Computed values

Si36N22C28H54 model of a-SiCN:H at 39 at% H, reaction Si-CH3 + H2S → Si-SH + CH4 of one molecule with one Si-CH3 bond, at one 1.87 Å bond picked for a low product, with the attacked Si bonded to 2 N and 2 C, and the leaving C to 3 H and 1 Si at angles of 109°, 110° and 114° to the bond / r2SCAN on r2SCAN+rVV10 geometries (remark: not checked against measurements; the glass is a bond-switching model) / encounter complex energy relative to the infinitely separated molecule and glass: 0.08 eV